BiSbSTe₂ [Cm] | LAK | calculated band gap: 0.00 eV
NbCoSe₂ [P4̄m2], (001) plane strained biaxially by +1.2% | HSE | calculated band gap: 0.00 eV
La₂GeBr₂ [P3̄m1] | GW (G0W0 from HSE06) | calculated band gap: 0.79 eV
CsK₃S₂ [Fmmm] | HSE | calculated band gap: 2.98 eV
Nb₆GaSn [Pm3̄], at the lattice parameters of Nb₆AlGa | AM05 | calculated band gap: 0.00 eV
Ni₅Cu [P6̄m2], (0001) plane strained biaxially by -0.75% | HSE | calculated band gap: 0.00 eV
Fe6CSi2 [P-62m], no spin | HSE | calculated band gap: 0.00 eV
HfMoO₅ [Amm2], 2 GPa | LAK | calculated band gap: 0.00 eV
Zr₂Pd₂InBi [I4̄2d] | PBEsol+DMFT | calculated band gap: 0.31 eV
C8H12P4 [P-1] | PBEsol+D3(BJ) | calculated band gap: 2.05 eV
Cu₃Mo₁₃ [Amm2], shear strain of +1.5% between the [100] and [001] directions | HSE | calculated band gap: 0.00 eV
Sc5GaN6 [C2/m], +1% biaxial strain in the (001) plane | MS1 | calculated band gap: 0.89 eV